Computed values

DSH run on Rb4KH5 [R-3m] finished: calculated E_g^dir = 5.864 eV
HSE06 run on ScSrBaSbO6 [Cm] finished: calculated E_g^dir = 5.528 eV
HSE06 run on InZn2AgSe4 [I-42m], (001)-plane biaxial strain: -3% finished: calculated E_g^dir = 1.418 eV, ΔE vs. the undeformed cell = 8.955 meV/atom, mean in-plane stress (negative in compression) = -1.917 GPa
MGGAC run on SnBr2I2 [C2/c], pressure: 4.5 GPa finished: calculated E_g^dir = 2.637 eV
r²SCAN+D4 run on BiLaNa2S4 [P2/m], uniaxial strain ∥ [100]: +1.5% finished: calculated E_g^dir = 2.517 eV
MS2 run on In2Al3As3P2 [Imm2] finished: calculated E_g^dir = 1.543 eV
HSE06 run on BiYO2S [P3m1], lattice parameters set to LaBiO2S values finished: calculated E_g^dir = 3.609 eV
DD-RSH-CAM run on LaSbO4 [I41/a] finished: calculated E_g^dir = 6.061 eV
r²SCAN run on AlLuCO [P63mc] finished: calculated E_g^dir = 2.693 eV
HISS run on In2GeTe [I-42d], +1.6% biaxial strain in the (001) plane, other dimensions held finished: calculated E_g^dir = 0.623 eV, ΔE vs. the undeformed cell = 5.196 meV/atom, mean in-plane stress (negative in compression) = 1.562 GPa
SCAN run on AgScS2 [P-421m], lattice parameters set to ScAgSe2 values finished: calculated E_g^dir = 1.140 eV
HSE06 run on CdPtSn2O6 [Cmmm] (remark: doubtful) finished: calculated E_g^dir = 1.520 eV